{"formula": "RhCoCr6", "sg": "P-4m2", "xc": "GGA-PBEsol", "remark": "doubtful", "total magnetic moment per atom [μB/atom]": 0.1}
{"formula": "VNi3", "sg": "P63/mmc", "case": "on the lattice of NbNi3", "xc": "r²SCAN", "theoretical energy gap [eV]": 0.0}
{"formula": "D019 Fe3Ge", "sg": "P63/mmc", "case": "spins 90° spiral", "xc": "LDA", "theoretical energy gap [eV]": 0.0}
{"formula": "TiZrHfSiSe8", "sg": "I-4", "xc": "AM05", "theoretical energy gap [eV]": 0.2}
{"formula": "FeHf2Ge", "sg": "Cmcm", "xc": "MACE-MPA-0 (machine-learned potential)", "volume [Å3/atom]": 17}
{"formula": "ordered Cd0.4Hg0.6S0.4Te0.6", "sg": "Imm2", "case": "pressurized to 4.5 GPa", "xc": "r²SCAN", "volume [Å3/atom]": 24}
{"formula": "Zn4PbSe5", "sg": "I-4m2", "xc": "TPSSh", "theoretical energy gap [eV]": 1.7}
{"formula": "AlCa2NS2", "sg": "Cmc2_1", "xc": "HSE06", "theoretical energy gap [eV]": 4.0}